Calculated properties

Formula, Symmetry, System, Method, Result
BaMn2Ge2, I4/mmm, -, PBEsol+DMFT, largest lasting moment of a d shell in the paramagnet 2.478 μB; largest instantaneous moment of a d shell 2.961 μB
ScNiGa2, Cmcm, "(001) surface, 9.6 Å film", PBEsol+DMFT, largest lasting moment of a d shell in the paramagnet 0.048 μB; largest instantaneous moment of a d shell 1.014 μB; mass enhancement of the quasiparticles 1.075
rhombohedral Co₃Fe₄, R3̄m, "(101̄1) slab, slab thickness = 10.1 Å", PBEsol+DMFT, largest lasting moment of a d shell in the paramagnet 2.734 μB; largest instantaneous moment of a d shell 2.882 μB
Rb2MnCl5Br, I4mm, "neutral Cl-on-Br antisite, 36-atom cell", PBEsol+DMFT, largest lasting moment of a d shell in the paramagnet 3.280 μB; largest instantaneous moment of a d shell 3.489 μB